{"compound": "AlInP2", "space_group": "P3m1", "system": "P = 2 GPa", "method": "PET-OMat-S+D3(BJ) (machine-learned potential)", "atomic volume [Å³ per atom]": 22.2}